DFT results

compound; case; method; remark; result
a-InGaZnO (In:Ga:Zn = 2:1:3); Zn atom (bonded to 5 O at 2.00 to 2.17 Å), pristine, quenched model 5; r2SCAN with semicore states; "such values missed their lab check; a learned potential made the glass"; ⁶⁷Zn NQCC (C_Q) 19.0 MHz
aqueous cleavage of the Ge-Si bond of GeH2-Si on an edge of a ten-atom cage cut from silicon and capped with H, as on a (100) face, with Si elsewhere (a cluster model of SiGe) by water; microsolvated by 3 additional waters, in pure water, direct adduct-free channel; r2SCAN-D4/SMD//B3LYP-D4; "this method missed its lab check; in ωB97M-V/SMD it lies below a neighboring minimum, so is no barrier from that side"; free energy of the hydrogen-transfer transition state TS2 with respect to the isolated reactants at 25 °C 147.8 kJ mol⁻¹
MgO(100) (clean surface); Si atom (bonded to 2 N and 2 C) of intact adsorbed SiMe2(NMe2)2, areal coverage of 0.71 per square nanometer; r2SCAN+rVV10; -; "Si–N bond length 1.78 Å; smallest bond length d(Si–C) 1.86 Å; distance from Si to its farthest bonded C neighbor 1.88 Å; height z (z = 0 at the top heavy atom of the adsorbate-free surface) 3.3 Å"
polar orthorhombic Hf0.5Zr0.5O2 (space group 29) with cation-site Be at 3.12% and compensating O vacancies on 1.56% of the O sublattice; (111) film, 0% biaxial strain, Zr16Hf15BeO63 SQS cell, homogeneous polarization switching with polar and spacer layers interchanged; r2SCAN+rVV10; -; "mean anion–cation relative displacement 0.502 Å; effective anion charge averaged over the switching path -2.01 e"
shorted ferroelectric capacitor with P4mm PbZr0.5Ti0.5O3(001) meeting the terminal Co plane of CoAl(001) at both interfaces; 17 cation planes thick, ending in (Zr,Ti)O2, ordered alloy, CsCl-type CoAl strained to fit the film, abrupt single-domain model; r2SCAN+rVV10; "not checked against measurements; sensitive to spin; a band edge is near the Fermi level in r2SCAN+rVV10, so carriers may spill into the film"; Ez in the film (+z along the out-of-plane polarization) -3.9 MV/cm
cyclo[C(CH(CH3)2)CHCHC(CH3)(O)CHCH]* + O* → cyclo[C(C(CH3)2)CHCHC(CH3)(O)CHCH]* + OH* on Ru(10-11); -; harmonic transition-state theory on r2SCAN+rVV10//rev-vdW-DF2; "the same calculation in rev-vdW-DF2 missed its lab check on barriers; a lower path, on which other bonds change too, may exist; only an estimate, as no saddle converged"; "log10 of the forward reaction rate per site in s⁻¹ at unit coverages and 200 °C -1.9; log10 of the forward reaction rate per site in s⁻¹ at unit coverages and 300 °C 0.7; log10 of the forward reaction rate per site in s⁻¹ at unit coverages and 400 °C 2.5; log10(k_rev/s⁻¹) at 300 °C, per site at unit coverages 0.7"
AlH2(N(CH3)3) adsorbed on Al/Cu-terminated η2-CuAl(001) (axes b < c < a); -; RPBE//rev-vdW-DF2; the same calculation in rev-vdW-DF2 missed its lab check; ΔEf [Al(s), CH4(g), NH3(g), H2(g) reference] 2.43 eV
m-ZrO2 (-111) slab in vacuum (P21/c, 6 cation layers); unpassivated, 1 Hf on Zr sites per 44 Å² surface cell, dopants in the top cation layer; r2SCAN+rVV10; "not checked against measurements; the k-mesh can miss a band edge"; "ionisation potential of the dopant-side surface 6.87 eV; far-side ionization potential (IP) 6.82 eV; χ (dopant-side surface) 3.00 eV; E_vac − E_CBM at the far surface 2.95 eV; calculated band gap Eg (counting any surface states) 3.86 eV"
CH3CH(CH3)NC(C)NCH(CH3)CH3 adsorbed on CoSi2(110) exposing both Co and Si atoms; -; optB88-vdW//rev-vdW-DF2; the same calculation in rev-vdW-DF2 missed its lab check; energy of formation from CH4(g), NH3(g) and H2(g) 5.97 eV
a single Co adatom at an A step (with a square microfacet) of Re(0001); -; transition-state theory on RPBE with r2SCAN+rVV10's prefactor; "the same calculation in r2SCAN+rVV10 missed its lab check on barriers; functionals disagree on its spin"; "hopping rate per path along the step edge, at its foot, at 25 °C 0.0028 s⁻¹; hopping rate per path along the step edge, at its foot, at 100 °C 3.3 s⁻¹; hopping rate per path along the step edge, at its foot, at 250 °C 11000 s⁻¹; hopping rate per path along the step edge, at its foot, at 400 °C 930000 s⁻¹"
CH/θ-CuAl2(101) (Al/Cu-terminated); A = 1.41 nm²; RPBE//rev-vdW-DF2; not checked against measurements; "E_form per adsorbate (mean, 0.7 nm⁻², reference states CH4(g), H2(g)) 2.06 eV; E_form per adsorbate (mean, 2.1 nm⁻², reference states CH4(g), H2(g)) 1.97 eV"
polar orthorhombic HfO2 (space group 29) with cation-site Gd at 6.25% and compensating O vacancies on 1.56% of the O sublattice; in-plane lattice fixed to the polar phase's (111) plane at -2% biaxial strain, most stable orientation of this phase, one Hf30Gd2O63 special quasirandom structure; r²SCAN; not checked against measurements; "smallest pseudocubic lattice constant 5.028 Å; intermediate pseudo-cubic cell parameter 5.061 Å; largest of the three pseudocubic cell lengths 5.217 Å"
amorphous ternary oxide containing indium and zinc in a mole ratio of 1 to 3; "Zn atom (bonded to 4 O; 3.07 Å from the defect) at an O vacancy holding one H (charge -1; as H on metal; the missing O was bonded to 1 In and 3 Zn; nearest metals Zn at 1.5 Å, Zn at 1.9 Å, In at 2.2 Å, Zn at 2.7 Å and Zn at 2.9 Å)"; r²SCAN; "such values missed their lab check; a learned potential made the glass; it may ionize in a larger cell; metals trap two of the electrons, and in HSE06 such forms are almost never as stable as charge +1"; "⁶⁷Zn NQCC (C_Q) 16.6 MHz; asymmetry ηQ of the quadrupole coupling tensor 0.34"
an extra Sc atom in porous organosilicate glass (SiCOH) with two methyl groups to three Si; Fermi level at mid-gap; HSE06 on r2SCAN geometries; "not checked against measurements; the glass is a bond-switching model; a higher charge may be more stable"; lowest-energy charge state 1 e
BP:Ge (F-43m, [Ge] = 1.3×10²¹ cm⁻³, 3.12% of the P sublattice); periodic charge-neutral doping, pristine r2SCAN lattice constants, SOC not included; TASK on r2SCAN geometries; not checked against measurements; hole–dopant scattering potential (rms matrix element × cell volume) for states 0.69 Å⁻¹ apart and 0.43 eV from the band edge 76 eV Å³
a-InGaZnO (In:Ga:Zn = 4:1:1); "In atom (bonded to 5 O and 1 H; to 6 O without the defect; 1.92 Å from the defect) at interstitial H (charge -1; as H on metal; nearest metals Zn at 1.7 Å, In at 1.9 Å, In at 3.1 Å, Zn at 3.2 Å and In at 3.2 Å)"; r²SCAN; "such values missed their lab check, which had only other elements; a learned potential made the glass; usually not the lowest form at this charge"; "¹¹⁵In quadrupolar coupling constant C_Q -189 MHz; asymmetry ηQ of the quadrupole coupling tensor 0.52"